## first-order saddle point on the gas-phase ligand-exchange pathway from MoBr4 + SiH2I2 to MoBr3I + SiH2BrI, S = 1 pathway
ωB97X-D3(BJ) results
r(Si–Br) for the bond being formed: 2.46 Å
Si–Br Mayer bond order (forming bond): 0.71

## intermediate in the aqueous cleavage of the Si-Br bond of Si(SiH3)3-Br (a cluster model of silicon after a halogen's etch) by F⁻, 1 further explicit water, etchant at 1 mol/L, associative path; at this point: adduct
B3LYP-D4/C-PCM results
internuclear distance of the scissile Si–Br bond to the leaving group: 2.943 Å
interatomic distance between Si and F in the new bond: 1.716 Å
angle of the new bond relative to the bond to the leaving group: 180 °